Formula  Space group  Case  Functional  Valence band maximum below the vacuum level [eV]
monoclinic Sr2SiF8 (0 0 1) surface  C2/m, No. 12  13.1 Å thin film  DFT-r2SCAN  6.49
ScIn2AlN4  I-4  (100) surface, 9.6 Å film  DFT-HSE06  5.75
Pb5S3Se2  I4/mmm  (110) surface, 12.0 Å film  vdW-DF2  4.73
HgZn2S3  P21  (110) surface, 7.6 Å film  HISS  6.99
rhombohedral Te2As2Se  R-3m, No. 166  2D sheet, 3-layer slab  HSE06+D3  4.98
CuSO4  -  2D sheet  HISS  9.89
GeP  R-3m  sheet, 3 layers  r2SCAN+D3(BJ)  5.12
orthorhombic SiTe  Cmc21, No. 36  2D sheet, 2-layer slab  DFT (LDA)  4.70